Computed values

formula & space group & functional & valence spin splitting [meV] & valence spin splitting coefficient α [eV Å] & conduction spin splitting [meV] & conduction spin splitting coefficient α [eV Å] \\
\hline
Sn2Ba5As6 & No. 55 & r2SCAN + SOC & 0.00 & 0.00 & 0.00 & 0.00 \\